Simulation summary

MgZnTl2F6 (Fm-3m) | DD-PBE0 | theoretical smallest direct gap 6.292 eV
rubidium lithium oxide RbLiO2 (P63/mmc, #194) | CAM-B3LYP | theoretical smallest direct gap 6.466 eV
KBa2BiO5 (Immm), -3% biaxial strain in the (010) plane, other dimensions held | r2SCAN+D3(BJ) | theoretical smallest direct gap 2.426 eV
AgCu2PSe4 (I-42m, #121) | HSE06 | theoretical smallest direct gap 1.406 eV | hole mass (harmonic mean over directions) 0.314 m_e
strontium magnesium oxide Sr2Mg3O5 (Immm, #71), +1.6% uniaxial strain parallel to [001] | HISS | theoretical smallest direct gap 4.220 eV | energy relative to the unstrained cell 2.003 meV/atom | uniaxial stress, positive in tension 3.102 GPa
LuNa2GaS4 (I-4), on the lattice of LuAg2GaS4 | r²SCAN | theoretical smallest direct gap 3.411 eV
Ba2Ag2SeTeF2 (P4mm) | DD-RSH-CAM | theoretical smallest direct gap 2.844 eV
LaSi2TaO8 (I-4, #82) | r2SCAN+rVV10 | theoretical smallest direct gap 3.643 eV
CGe2Si5 (I-42m), +2.25% shear strain between [110] and [001] | TASK | theoretical smallest direct gap 0.741 eV
rutile SnO2 (P42/mnm, #136), under +1.2% shear between [001] and [110] | PBEsol | theoretical smallest direct gap 0.917 eV; vs lab value: unstrained SnO2 (rutile, P42/mnm): band gap 3.5 eV
lanthanum yttrium oxide LaYO3 (P-3m1, #164) | HSE06 | theoretical smallest direct gap 5.525 eV
Bi2O2Se (I4/mmm) | AM05 | theoretical smallest direct gap 1.468 eV